First-principles data

Formula  Case  Theory  Remark  Result
N dangling bond (backed by three Ga) with added H near the interface of SiO2 on the polar faces of GaN  N-face GaN(000-1)/SiO2, interface no. 2, 1.1 Å on the GaN side  DFT-r2SCAN  one site in one model; this method missed its lab check  N-H bond length (charge state 0) 1.025 Å; harmonic N-H stretch wavenumber (charge state 0) 3370 cm-1; anharmonic N-H stretch wavenumber (charge state 0) 3214 cm-1; harmonic N-D stretch wavenumber (charge state 0) 2463 cm-1; anharmonic N-D stretch wavenumber (charge state 0) 2379 cm-1
V_O with NH added, near the amorphous Al2O3/amorphous In3GaZn2O8 interface  z = 0.4 Å into amorphous In3GaZn2O8, with z = 0 at interface 1  DFT-r2SCAN  one site in one model; this method missed its lab check  N-H bond length (charge state +3) 1.029 Å; harmonic N-H stretch wavenumber (charge state +3) 3293 cm-1; anharmonic N-H stretch wavenumber (charge state +3) 3121 cm-1; harmonic N-D stretch wavenumber (charge state +3) 2406 cm-1; anharmonic N-D stretch wavenumber (charge state +3) 2314 cm-1